{"formula": "amorphous gallium-zinc oxide (1:5 Ga:Zn)", "case": "O atom (neighbours Zn at 1.94 Å (which has 4 O), Zn at 2.02 Å (4 O), Zn at 2.07 Å (4 O), Zn at 2.10 Å (4 O), Zn at 2.28 Å (5 O); 2.67 Å from the defect) at interstitial H (charge -1; as H on metal; nearest metals Zn at 1.7 Å, Zn at 1.8 Å, Zn at 2.8 Å, Zn at 3.3 Å and Zn at 3.4 Å)", "xc": "LAK ΔSCF on r2SCAN geometries", "remark": "not checked against measurements; a learned potential made the glass; usually not the lowest form at this charge; without the cell's charged background, about 0.2 eV higher per unit of positive charge", "core-level O 1s binding-energy shift (relative to its element's mean in the defect-free film) [eV]": -0.74}
{"formula": "bare non-crystalline Al2O3", "case": "O atom (bonded to C, and to Al of the surface) of intact adsorbed acetic acid, coverage 0.90 × 10¹⁴ cm⁻²", "xc": "r2SCAN ΔSCF on r2SCAN+rVV10 geometries", "remark": "not checked against measurements; one small patch, and a learned potential made the glass; at best metastable, as a reacted form is lower", "core-level O 1s binding-energy shift (relative to O bonded to C in gaseous AcOH) [eV]": 1.22, "initial-state part of the O 1s shift (relative to O bonded to C in gaseous AcOH) [eV]": 2.45, "final-state (screening) part of the O 1s shift (relative to O bonded to C in gaseous AcOH) [eV]": -1.23}
{"formula": "amorphous ZrO2 on amorphous Al2O3", "case": "O atom (bonded to 3 Al at 1.78 to 1.84 Å; 3.4 Å from the defect's centre; 4.6 Å into the amorphous Al2O3 from the other interface) at an O vacancy (charge +2; 5.2 Å into the amorphous Al2O3 from the interface) in a stack", "xc": "PBEsol ΔSCF on HSE06 geometries", "remark": "atoms' shifts narrowly missed their lab check; one small model of the interface; includes a wider rearrangement of the stack", "core-level O 1s binding-energy shift (relative to the same atom without the defect) [eV]": 1.64, "initial-state part of the O 1s shift (relative to the same atom without the defect) [eV]": 1.39, "final-state (screening) part of the O 1s shift (relative to the same atom without the defect) [eV]": 0.25}